At the RPBE at r²SCAN's lattice level, O_i-H_i in diamond cubic Si (charge -1, Cs symmetry, local vibrational mode: the 2nd highest of 5, an asymmetric Si-O-Si stretch) shows a harmonic wavenumber (64-site cell, one k-point) of 999 cm-1.
At the DFT (r2SCAN) level, a Zn atom (bonded to 4 O; 2.99 Å from the defect) at an O vacancy (charge +2; the missing O was bonded to 1 In and 2 Ga; nearest metals Ga at 1.7 Å, Ga at 2.1 Å, In at 2.8 Å, Zn at 3.0 Å and Ga at 3.4 Å) in amorphous In-Ga-Zn oxide (In:Ga:Zn = 1:4:1) (remark: not checked against measurements; a learned potential made the glass; without the cell's charged background, about 0.2 eV higher per unit of positive charge; with the core hole its sign may differ) shows an initial-state Zn 1s binding-energy shift (relative to its element's mean in the defect-free film) of 0.48 eV and an initial-state Zn 1s binding-energy shift (relative to the same atom without the defect) of 0.01 eV.
At the r²SCAN+rVV10 level, the etch step (*Ge)3GeF + HF(g) → (*Ge)2GeF2 + *GeH (HF breaking the Ge-Ge back bond) on Ge(111), with one H on each top Ge atom (1.25 nm² cell) shows a length of the new Ge-F bond in the product of 1.76 Å and a length of the new Ge-H bond in the product of 1.54 Å.
At the a collision-limit estimate on CCSD(T)//PBE0-D3(BJ) level, the gas-phase reaction Co(SiCl3)(CO)4 → Co(CO)4 + SiCl3 (remark: not checked against measurements; a large T1 diagnostic) shows a log10 of an upper bound on the high-pressure rate constant in s⁻¹ (200 °C) of -9.1, a log10 of an upper bound on the high-pressure rate constant in s⁻¹ (300 °C) of -3.9 and a log10 of an upper bound on the high-pressure rate constant in s⁻¹ (400 °C) of -0.2.
According to RPBE, Zn on Co's site in fluorite-type CoSi2 (space group Fm-3m) (remark: not checked against measurements) has a relaxation volume of 7.9 Å³, a slope of the formation energy with tensile biaxial strain in the (001) plane of -63 meV/% and a slope of the formation energy with tensile strain under uniaxial stress along [100] of -19 meV/%.
At the HISS level, a polar-face SiO2/4H-SiC structure with one C atom near the interface replaced by Si (5.8 Å from interface 2 toward the 4H-SiC bulk, C face (000-1) of 4H-SiC in contact with SiO2, Si-coordinated site, CN = 4) (remark: one site in one model; the same calculation in HSE06 missed its lab check) shows an effective correlation energy U (charge +1) of 0.70 eV.
At the LAK on r²SCAN geometries level, an In atom (bonded to 5 O; 3.90 Å from the defect) at an O vacancy holding one H (charge +1; as H on metal; the missing O was bonded to 1 In and 3 Ga; nearest metals Ga at 1.8 Å, In at 2.0 Å, Ga at 2.5 Å, Ga at 2.7 Å and Ga at 3.0 Å) in amorphous In-Ga oxide (In:Ga = 1:1) (remark: such values missed their lab check, which had only other elements; a learned potential made the glass) shows a quadrupole coupling C_Q of ¹¹⁵In of 176 MHz.
At the HSE06 on r²SCAN geometries level, an O atom (bonded to 2 In and 2 Zn; 2.86 Å from the defect) at interstitial H (charge -1; as H on metal; nearest metals In at 1.9 Å, In at 2.0 Å, Zn at 2.2 Å, Ga at 3.2 Å and Zn at 3.3 Å) in underdense amorphous InGaZnO4 of density 5.53 g/cm³ (remark: such values missed their lab check; a learned potential made the glass; usually not the lowest form at this charge) shows a quadrupole coupling C_Q of ¹⁷O of 2.19 MHz.
According to scalar-relativistic PBE0, an isolated neutral Rb–Ir atom pair (lowest state found, impact parameter b = 0, vs. E_cm) (remark: not checked against measurements) has a distance of closest approach (at 300 eV) of 0.944 Å, a distance of closest approach (at 1000 eV) of 0.702 Å and a distance of closest approach (at 3000 eV) of 0.515 Å.
According to r²SCAN+rVV10, a free-standing (-111) slab of monoclinic (P21/c) Hf0.5Zr0.5O2 with 6 cation layers (Hf and Zr in alternate planes, bare, doped with 1 Sr for Hf and 1 O vacancy per 44 Å² cell, dopants in the second cation layer) (remark: this method missed its lab check; includes a move of the O vacancy to the surface) has a segregation energy from the film's middle (negative if favorable) of -0.794 eV per Sr.
At the DFT (r2SCAN) level, an O atom (bonded to 1 Ga and 3 Zn; 3.78 Å from the defect) at interstitial H (charge +1; as a hydroxyl; nearest metals Zn at 2.4 Å, Ga at 2.4 Å, Ga at 2.5 Å, Ga at 2.5 Å and Zn at 2.6 Å) in amorphous In-Ga-Zn-O (In:Ga:Zn = 1:3:6) (remark: not checked against measurements; a learned potential made the glass; includes a lasting rearrangement of the glass; without the cell's charged background, about 0.2 eV higher per unit of positive charge; with the core hole its sign may differ) shows an initial-state O 1s binding-energy shift (relative to its element's mean in the defect-free film) of -0.20 eV and an initial-state O 1s binding-energy shift (relative to the same atom without the defect) of 0.23 eV.
According to RPBE + defect scattering theory, C substituting for W in an off-center position in W5Si3 (space group I4/mcm, no. 140) (Wyckoff position 4b (W)) (remark: not checked against measurements; may not be converged with the cell's size; spin-orbit coupling would change it) has a residual resistivity in the dilute limit (averaged over directions) of 47.0 μΩ cm per at.%.
According to r²SCAN+rVV10, a free-standing (0001) film of 8 cation layers cut from layered hexagonal (P63/mmc) ZnO (3.4 x 3.4 x 4.4 Å reference cell for hkl, uncovered surfaces) (remark: not checked against measurements) has a mean bond length of O bound to 4 cations (at the surface) of 2.04 Å and a mean Bader charge of O bound to 4 cations (at the surface) of -1.26 e.
According to B3LYP-D4/C-PCM with no outer waters, [Ru(C3H4N2)(OH)(H2O)4]⁺ in aqueous solution (octahedral, singlet, ligand bound by 1 ring N, protonated at ring N; ligand, in any protonation state: imidazole) has a bond length from Ru to the ligand's ring N of 2.032 Å, a bond length from Ru to hydroxide of 2.068 Å, a shortest bond length from Ru to water of 2.146 Å and a longest bond length from Ru to water of 2.211 Å.
At the r²SCAN ΔSCF on r²SCAN+rVV10 geometries level, a C atom (in C5H2F6O2; bonded to 2 C and O) of reacted hexafluoroacetylacetone (enol) (turned into C6H5F6O2 (with CH3 from the slab, on Si)) on amorphous SiO2 with a surface Si-CH3 density of 4.1 nm⁻² (0.69 nm⁻² coverage) (remark: its lab check passed, but had no case like this; one small patch, and a learned potential made the glass; other products may be lower) shows a core-level C 1s binding energy (from the vacuum level of the adsorbate-free surface, calibrated to one measured line) of 292.04 eV.
According to r²SCAN + dilute-defect thermodynamics, a V_Si center in CaSi (space group Cmcm, no. 63) (remark: this method missed its lab check on diffusion in compounds; uses lower magnetic states in which it wasn't relaxed) has an effective (Arrhenius) formation energy at 300 °C (stoichiometric crystal) of 1.41 eV, an effective (Arrhenius) formation energy at 300 °C (0.2 at.% excess Ca) of 0.00 eV and an effective (Arrhenius) formation energy at 300 °C (0.2 at.% excess Si) of 2.57 eV.